formula; space group; system; method; remark; conduction-band effective mass [m_e]; experiment
monoclinic Al2GaInN4; Pm; -; optB88-vdW; -; 0.21; -
tetragonal zinc gallium selenide (ZnGa2Se4); I-4; on the lattice of CdGa2Se4; PBE+U; -; 0.14; -
cubic Ge2HfO6Ti; Fm-3m; -; LDA; -; 0.27; -
tetragonal Ge5Si4Sn; I-4m2; -; PBE; -; 0.24; -
trigonal MoS4W; P-3m1; -; GLLB-SC; doubtful; 0.69; -
tetragonal BiCl6LiTl2; P4/mmm; -; r²SCAN; -; 0.21; -
KLiNb2O6; R32; at 4 GPa; LDA; -; 0.48; -
trigonal Cd6S5Te; P3m1; -; LAK; -; 0.15; -
monoclinic Al2GaInO6; Cm; -; PBE; -; 0.29; -
double perovskite strontium magnesium tungstate; I4/m; +1.6% uniaxial strain along [001]; PBE; -; 1.31; -
monoclinic GeRb2Se3; C2/m; +1.5% biaxial strain in the (001) plane; LDA; -; 0.88; -
orthorhombic Ca3F8Zn; Cmmm; -; PBE; -; 0.62; -
gallium(II) telluride (GaTe); -; two-dimensional (2D) nanosheet; PBEsol; -; 0.27; -
LaYAl2O6; I-42m; +0.8% biaxial strain in the (001) plane; PBEsol; -; 0.64; -
cubic aluminum antimonide; -; +1% uniaxial strain along [111], other dimensions held; PBEsol; doubtful: the k-points may have missed a band edge, or a crossing of bands; 0.34; unstrained AlSb (zincblende, F-43m): electron mass = 0.39 m_e
orthorhombic lanthanum dititanate; Cmc21; -; PBEsol; -; 1.40; -
LaSbSc2O6; R32; -; PBE; -; 0.46; -
orthorhombic Al2Ga2InP5; Imm2; -; vdW-DF-cx; -; 0.35; -
orthorhombic O13Pb4Sb2Ti2; Imm2; -; PBE; -; 0.32; -
orthorhombic BaHf2O6Sr; Amm2; -; LDA; -; 0.45; -
rhombohedral BBe2F2LiO3; R32; -; PBEsol; -; 0.66; -
rhombohedral Cd2Mg2SeTe3; R3m; -; PBE; -; 0.11; -
tetragonal Ga6N8SiZn; P-42m; +2.4% shear strain between [110] and [001]; PBEsol; -; 0.19; -
trigonal MgO4Zn3; P3m1; +2.4% biaxial strain in the (0001) plane; PBEsol; -; 0.19; -